Computed values

Crystal; Symmetry; System; Theory; Remark; Result; experiment
Mo₂S₅SeW; #156; vanadium atom occupying a W lattice site, 1/4 substitution; rVV10+U; -; calculated gap between filled and empty levels 0.000 eV; -
CaGe₂MgSi₂ (112̄0) surface; #160; 7.7 Å slab; PET-OMat-S (machine-learned potential); -; surface energy 0.80 J/m2; -
Cd₄S₃Se₂Zn (100) surface; #44; 8.2 Å slab; optB86b-vdW; -; ionization energy 6.02 eV; -
CaMg14Mn; Amm2; neutral Mg vacancy (site 6 of 7), 32-atom cell; DFT (PBEsol); -; "density of states within about 0.4 eV of the Fermi level 0.521 states/eV per atom; spin polarisation near the Fermi level -17.78 %; net spin moment of the cell 7.416 μB; largest spin moment on one atom 3.719 μB"; -
Al2Ga4P3As3; Cm; -; DFT (PBE); -; mean electron effective mass 0.17 m_e; -
NbSe₄V (100) surface; #65; 13.0 Å slab; DFT-LDA; doubtful; work function 5.04 eV; -
rock-salt InN; Fm-3m; (001) surface, 14.1 Å film; DFT (PBE); -; surface energy 0.75 J/m2; -
AlIn₂N₆Sc₃; #8; -; SevenNet-l3i5 (machine-learned potential); -; "shear modulus (Hill average) 38.47 GPa; Young's modulus (Hill average) 104.5 GPa; highest zone-centre vibration of the computed cell 672.3 cm⁻¹"; -
zinc-blende ZnS; #216; -; DFT (PBE); -; "lattice constant a 5.445 Å; density 4.010 g/cm³; mean distance to the nearest neighbour 2.358 Å; mean distance from S to its 4 nearest neighbours 2.358 Å"; a = 5.41 Å (cubic, 300 K), density = 4.09 g/cm³ (β, 300 K)
cobalt aluminide (101̄0) surface; #166; 4.6 Å slab; DFT (PBEsol); -; "density of states within about 0.2 eV of the Fermi level 0.750 states/eV per atom; spin polarisation near the Fermi level -21.04 %; largest spin moment on one atom 1.339 μB"; -
GaLi₂PTe; -; thin film exposing the (110) face, slab thickness of about 10 Å, surface indexed in the ordered cell; DFT (PBE); -; "lattice constant a 5.123 Å; lattice constant b 7.803 Å; mean distance to the nearest neighbour 2.539 Å; height between the outermost atoms 7.864 Å"; -
hexagonal gallium telluride; #194; ultrathin sheet, 1-layer; PBE+D3(BJ); -; "mean distance to the nearest neighbour 2.563 Å; height between the outermost atoms 5.013 Å; lattice constant a 4.077 Å"; -